Computed values

We ran LAK ΔSCF on r2SCAN geometries on a Ga atom (with a share of the trapped electrons; neighbours O at 1.88, 1.91 and 1.95 Å; nearest metal Ga at 2.44 Å; 3.81 Å from the defect) at interstitial H (charge -1; as a hydroxyl; nearest metals Ga at 2.4 Å, Ga at 2.5 Å, Ga at 2.5 Å, Ga at 2.6 Å and Ga at 2.7 Å) in amorphous form of Ga$_2$O$_3$ (remark: not checked against measurements; a learned potential made the glass; metals trap two of the electrons, and in HSE06 such forms are almost never as stable as charge +1; includes a lasting rearrangement of the glass; without the cell's charged background, about 0.2 eV higher per unit of positive charge) and found that its core-level Ga 2p binding-energy shift (relative to its element's mean in the defect-free film) is -0.34 eV.
We ran HSE06 ΔSCF on r2SCAN geometries on a Ga atom (neighbours O at 1.91, 1.95, 2.06 and 2.06 Å; H at 1.57 Å; nearest metal Ga at 2.94 Å; 1.57 Å from the defect) at an O vacancy holding one H (charge +1; as H on metal; the missing O was bonded to 2 Ga and 1 Zn; nearest metals Ga at 1.9 Å, Zn at 2.4 Å, Ga at 2.9 Å, Ga at 3.0 Å and In at 3.5 Å) in amorphous form of InGaZnO$_4$ (remark: not checked against measurements; a learned potential made the glass; without the cell's charged background, about 0.2 eV higher per unit of positive charge) and found that its core-level Ga 2p binding-energy shift (relative to its element's mean in the defect-free film) is -0.37 eV.